With LAK on r2SCAN geometries, we obtain for a Zn atom (bonded to 3 O; to 4 O without the defect; 1.85 Å from the defect) at an O vacancy (charge 0; the missing O was bonded to 1 In and 2 Zn; nearest metals Zn at 1.9 Å, In at 1.9 Å, Zn at 2.3 Å, Ga at 2.8 Å and Ga at 3.0 Å) in InGaZnO₄ in the amorphous phase (remark: such values missed their lab check; a learned potential made the glass) a quadrupole coupling C_Q of ⁶⁷Zn of 21.9 MHz.